Computed values

r2SCAN+U run on NiO5PbSr2 [No. 36] finished: nearest-neighbour Ni–O distance = 1.90 Å, nearest-neighbour Pb–O distance = 2.15 Å, nearest-neighbour Sr–O distance = 2.46 Å
r2SCAN meta-GGA run on CmFeC2 [Amm2] finished: smallest carbon–carbon separation d_min = 1.41 Å, nearest-neighbour Fe–C distance = 1.93 Å, nearest-neighbour distance d(Cm–C) = 2.66 Å
r2SCAN+U run on CuO8S2Tl [No. 147] finished: nearest-neighbour S–O distance = 1.46 Å, nearest-neighbour Cu–O distance = 1.98 Å, nearest-neighbour Tl–O distance = 2.94 Å
r2SCAN+U run on Ag2FeNpO6 [No. 12] finished: nearest-neighbour Fe–O distance = 2.01 Å, nearest-neighbour Np–O distance = 2.03 Å, nearest-neighbour Ag–O distance = 2.30 Å
r2SCAN meta-GGA run on AlU [No. 51] finished: smallest uranium–uranium separation d_min = 2.64 Å, smallest aluminum–aluminum separation d_min = 2.69 Å
r2SCAN meta-GGA run on InRhTi2 [No. 123] finished: nearest-neighbour Ti–Rh distance = 2.68 Å, smallest indium–indium separation d_min = 2.92 Å
r2SCAN meta-GGA run on FePtRhW [No. 119] finished: nearest-neighbour Rh–Pt distance = 2.71 Å, nearest-neighbour W–Fe distance = 2.71 Å
r2SCAN meta-GGA run on Ge2Ni8Zn [No. 71] finished: nearest-neighbour Ni–Ge distance = 2.37 Å, nearest-neighbour Ni–Zn distance = 2.45 Å, smallest nickel–nickel separation d_min = 2.47 Å
r2SCAN+rVV10 run on C16H16ClMnN2O3 [No. 4] finished: nearest-neighbour Mn–Cl distance = 2.47 Å
r2SCAN+rVV10 run on BaEuAsI [R3m] finished: nearest-neighbour Eu–As distance = 3.05 Å, nearest-neighbour Ba–As distance = 3.21 Å, nearest-neighbour Eu–I distance = 3.45 Å
r2SCAN+rVV10 run on Br6InLiSr2 [No. 146] finished: nearest-neighbour Li–Br distance = 2.75 Å, nearest-neighbour Sr–Br distance = 3.01 Å, nearest-neighbour In–Br distance = 3.11 Å
r2SCAN meta-GGA run on η-Hf3N2 [No. 166] finished: nearest-neighbour Hf–N distance = 2.25 Å
r2SCAN meta-GGA run on CdLi6Pb [No. 166] finished: smallest lithium–lithium separation d_min = 2.74 Å, nearest-neighbour Li–Pb distance = 2.87 Å, nearest-neighbour Li–Cd distance = 2.89 Å
r2SCAN meta-GGA run on F8KTl2 [No. 12] finished: smallest fluorine–fluorine separation d_min = 1.94 Å, nearest-neighbour Tl–F distance = 2.15 Å, nearest-neighbour K–F distance = 2.76 Å
r2SCAN meta-GGA run on La3NiPt3 [No. 44] finished: nearest-neighbour Ni–Pt distance = 2.42 Å, smallest platinum–platinum separation d_min = 2.84 Å, nearest-neighbour La–Ni distance = 2.88 Å, nearest-neighbour La–Pt distance = 3.02 Å
r2SCAN meta-GGA run on Ga2MnPt2Ti [No. 164] finished: nearest-neighbour Pt–Ga distance = 2.52 Å, nearest-neighbour Ti–Mn distance = 2.75 Å